First-principles data

At the r2SCAN meta-GGA level, lacunar spinel GaNb₄Se₈ (remark: the magnetic order is undecided) shows a largest site-resolved magnetic moment of 0.13 μB, a magnetization of 0.03 T, a magnitude of the spin polarisation P at the Fermi energy of 52 % and an energy of the lowest non-ferromagnetic order relative to the ferromagnetic state of 2 meV per magnetic atom.
According to r2SCAN meta-GGA, NaNi4P2 (P42/mnm) has a magnetization M of 0.00 μB per atom.
According to strained cells' stresses (r2SCAN+rVV10), ordered Ge₀.₁₂₅Si₀.₈₇₅ (P4̄3m) has a longitudinal modulus used as AMSET input of 185 GPa.
According to vdW-DF3-opt2, CuAgSn (P63/mmc) has an E_f of 0.23 eV per atom.
At the strained cells' stresses (r2SCAN) level, Ag₂GeMgO₄ (I4̄) shows a longitudinal modulus used as AMSET input of 118 GPa.
At the the study of doping limits (r2SCAN, against HSE06's band edges) level, Sr₂Zr₇O₁₆ (strontium zirconium oxide) (R3̄) shows a VBM-referenced Fermi energy at the hole-doping limit of 1.66 eV and an n-type Fermi-level pinning position below the conduction band edge of 0.53 eV.
According to HSE06 hybrid DFT, Al2Sn2O7 (C2/c) has a theoretical smallest valence-to-conduction band separation at the same k-point of 3.99 eV and a theoretical E_g (with SOC) of 4.00 eV.
At the r2SCAN+U level, Al3CrO6 (R3) shows a lowest zone-centre optical mode frequency of 291 1/cm.
At the r2SCAN meta-GGA level, Ga₂K₂O₇Sb₂ (P3̄) shows a G-modulus of 20 GPa and an elastic modulus of 53 GPa.
According to r2SCAN+rVV10, AgMg₂GaS₄ (silver magnesium gallium sulfide) (I4̄2m) has a magnetization M of 0.00 μB per atom.
At the r2SCAN+rVV10 level, Rb₂LiNbSe₄ (rubidium lithium niobium selenide) (Fddd) shows a magnetization M of 0.00 μB per atom.
At the r2SCAN, on the structure from r2SCAN+rVV10, of the electrons alone, at long wavelengths level, Sn₃WO₆ (tin tungsten oxide) (C2/c) shows a refractive index n (r2SCAN) of 2.383 and a r2SCAN birefringence of 0.147.
At the r2SCAN meta-GGA level, the Sm-Ni-In compound Sm₁₁Ni₄In₉ (Cmmm) (remark: 4f moments left out) shows a magnetization M of 0.00 μB per atom.
At the DFT (PBEsol) level, NaZn₂GaTe₄ (sodium zinc gallium telluride) (I4̄2m) (temperature: 300) shows a largest eigenvalue of the κ_l tensor at room temperature (Peierls–Boltzmann equation, DFT-PBEsol) of 1.30 W/m·K, a PBEsol-BTE mean phonon thermal conductivity at room temperature neglecting phonon-isotope scattering of 1.19 W/m·K, a τ_4ph⁻¹/τ_tot⁻¹ of heat-carrying modes (300 K, BTE, PBEsol) of 23.0 %, a MFP above which phonons contribute half of κ_L at room temperature from the Boltzmann transport equation with PBEsol of 8.3 nm, a phonon thermal conductivity in the a direction at room temperature from the BTE with PBEsol force constants of 1.30 W/m·K and a lattice thermal conductivity along the b axis at room temperature from the Boltzmann transport equation with PBEsol of 1.30 W/m·K.
According to r2SCAN meta-GGA, the La-In compound LaIn₃ (Pm3̄m) (spin-orbit: if heavy) has an α²F-weighted log-average phonon energy from r2SCAN, including any correction for SOC of 9.5 meV, a clean-limit λ_L (r2SCAN, SOC-corrected where applicable) of 42 nm, a ξ_0 (clean limit, r2SCAN + any SOC correction) of 505 nm, a relative spread of the superconducting gap over the Fermi surface (r2SCAN, with any SOC correction) of 30 % and an electron–phonon coupling constant times mean square phonon energy of 70.1 meV².
At the r2SCAN meta-GGA level, Pr₆Ni₂N (praseodymium nickel nitride) (P2₁/c) shows a line resistivity at 8 nm linewidth and 300 K (square cross-section, r2SCAN with any spin-orbit coupling correction) of 246.2 micro-ohm cm, a Drude relaxation time at room temperature (r2SCAN, with any spin-orbit correction) of 6.4 fs, a r2SCAN Ziman electron-phonon resistivity at 77 K, SOC-corrected where applicable of 53.16 micro-ohm cm, a ħω_p (r2SCAN, incl. any SOC correction) of 1.75 eV, a phonon-limited temperature coefficient of resistivity α (300 K) of 0.345 % per K and a ρ_max/ρ_min over directions (r2SCAN, SOC-corrected where applicable) of 1.49.
At the Boltzmann equation in r2SCAN level, La₂SnO (lanthanum tin oxide) (Cmcm) (temperature: 300) (remark: without scattering by electrons; metallic, and in good metals electrons carry most of the heat; the lattice part leaves out scattering by electrons, so may be too high) shows a mean phonon thermal conductivity at room temperature calculated with the r2SCAN functional of 3.2 W/m·K, a smallest principal value of the lattice thermal conductivity tensor at room temperature from the Boltzmann transport equation with r²SCAN of 2.65 W/m·K and a highest-to-lowest directional ratio of lattice thermal conductivity κ_l at room temperature obtained by solving the BTE with r2SCAN force constants of 1.44.
At the r2SCAN+rVV10 level, CdBeS₂ (cadmium beryllium sulfide) (Pna2₁) shows a highest principal lattice thermal conductivity (LTC) at room temperature from an r2SCAN phonon BTE calculation of 8.62 W/m·K.
According to r2SCAN+rVV10, ScCoSi (scandium cobalt silicide) (Pnma) has a mass density of 5.08 g/cm³, a decomposition energy ΔE_d (compound minus competing phases) of -59 meV/atom, an atomization energy per atom of 5.46 eV per atom and a N(E_F) of 0.33 per eV per atom.
According to r2SCAN meta-GGA, the (011) surface of parsonsite (O₁₀P₂Pb₂U) has a surface energy γ of 0.40 J/m².
At the r2SCAN+U level, the (112̄4) surface of Ag₂BaMnO₈V₂ (P3̄) shows a surface energy γ of 0.66 J/m².
According to an independent-particle absorption spectrum (r2SCAN, shifted to HSE06's gap), ordered Mg₀.₅Hg₀.₅Te₀.₂₅Se₀.₇₅ (C2) (gap: HSE06, wavelength: 1064, thickness: 500) has a theoretical offset of the absorption edge above E_g of 0.09 eV, a refractive index n (λ = 1064 nm) of 2.66 and a birefringence at 1064 nm of 0.011.
As measured, BaPd5 (P6/mmm) has a density of 9.66 g/cm³ (CaCu5 type, X-ray density, X-ray powder diffraction). At the r2SCAN meta-GGA level, the Ba-Pd compound BaPd₅ (P6/mmm) shows a mass density of 9.58 g/cm³, a decomposition energy ΔE_d (compound minus competing phases) of -15 meV/atom, an atomization energy per atom of 4.12 eV per atom and a N(E_F) of 0.91 per eV per atom.
At the r2SCAN+U level, double perovskite Ca₂CoO₆Re shows a bulk modulus B_0 of 152 GPa.
According to optB86b-vdW, PbSe2 (P-3m1) has a magnetization M of 0.00 μB per atom.
According to AMSET without the carriers' screening of phonons (r2SCAN's bands fitted to HSE06's, with spin-orbit coupling), CdCu₂S₂SiTe₂ (Fmm2) has an electron mobility at 600 K (AMSET) of 83 cm2/V·s, an AMSET-calculated power factor (PF) at 600 K, maximised over electron concentration of 10.1 μW/(cm K²), an n-type Seebeck coefficient S (10¹⁹ cm⁻³, 600 K, AMSET) of -260 uV/K, a peak dimensionless figure of merit for electron carriers at 600 K with an assumed phonon thermal conductivity κ_ph of 0.43, an AMSET electron mobility along the second-best axis at 600 K of 80 cm2/V·s and a polar optical phonon scattering rate of electrons in the pure crystal at 600 K of 70.4 per ps.
At the DFT (PBEsol) level, the (103) surface of BC₂Y₂ (I4/mmm) shows a surface energy γ of 1.83 J/m².
Measurements on BiCu3S3 (P212121) find a density of 6.19 g/cm³ (wittichenite, synthetic). According to r2SCAN meta-GGA, BiCu₃S₃ (bismuth copper sulfide) (P2₁2₁2₁) has a mass density of 6.12 g/cm³, a decomposition energy ΔE_d (compound minus competing phases) of 12 meV/atom and an atomization energy per atom of 3.55 eV per atom.
At the r2SCAN meta-GGA level, the (102) surface of NbCoB2 (Pnma) shows a surface energy γ of 3.26 J/m².
At the r2SCANh level, O₆Rh₂Te (Pnnm) shows an E_f of -1.04 eV per atom.
At the HSE06 hybrid DFT level, KNd₂NbO₆ (potassium neodymium niobium oxide) (C2/m) (remark: 4f levels left out) shows a theoretical bandgap of 5.14 eV.
According to Boltzmann equation in r2SCAN+rVV10, with Hg's mass set to 116.7, ordered Hg₀.₂Zn₀.₈S (R3m) (temperature: 300, mass of: Hg, mass: 116.7) has a r2SCAN Boltzmann-transport lattice thermal conductivity κ_lat at room temperature, averaged over x, y and z, with the mass of one element artificially changed of 2.76 W/m·K, a largest principal value of the r2SCAN BTE lattice thermal conductivity tensor at room temperature with the mass of one element artificially altered of 3.63 W/m·K, a minimum over directions of the lattice thermal conductivity κ_l at room temperature from r2SCAN Boltzmann transport with mass substitution on one element of 1.03 W/m·K, a κ_L,max/κ_L,min at room temperature (r²SCAN, BTE, mass of one element modified) of 3.52, a r2SCAN BTE isotope-pure κ_ph at room temperature, averaged over directions, with one element assigned a different mass of 2.85 W/m·K and an average phonon linewidth-to-frequency ratio at room temperature from the r2SCAN Boltzmann transport equation with the mass of one element modified of 4.95 %.